* rhombohedral barium tantalum niobium oxide Ba7Ta2Nb4O21 (R-3m, no. 166): r2SCAN density of states at the Fermi energy including spin-orbit interaction 0.14 per eV per atom
* Y6IrBi2 (P-62m): r2SCAN+rVV10 density of states at the Fermi energy including spin-orbit interaction 0.54 per eV per atom
* orthorhombic magnesium gold arsenide Mg6Au5As (Immm, no. 71): r2SCAN density of states at the Fermi energy including spin-orbit interaction 0.32 per eV per atom
* Hf3PN (Cmcm): r2SCAN density of states at the Fermi energy including spin-orbit interaction 0.26 per eV per atom, cohesive energy including spin-orbit coupling 6.72 eV atom⁻¹